DFT results

Within r2SCAN+rVV10, MgLa$_2$CaN [P4/mmm] is found to have an imaginary part of the interband dielectric function at 3 eV of 6.7 and an imaginary part of the interband dielectric function at 5 eV of 4.7.